Calculated properties

Q: What does RPBE ΔSCF on r2SCAN+rVV10 geometries give for a surface Ir atom (bonded to 9 Ir, and to Cl of the adsorbate; 0.1 Å above the adsorbate-free surface's top heavy atom; one of 2 alike) beside intact adsorbed NbCl5 on clean Ir(111) surface (areal coverage of 0.98 per square nanometer) (remark: its lab check passed, but had no case like this)?
A: The BE(Ir 4f7/2) relative to the Fermi edge with single-line experimental calibration is 60.63 eV and the Ir 4f7/2 BE shift from the substrate signal is -0.18 eV.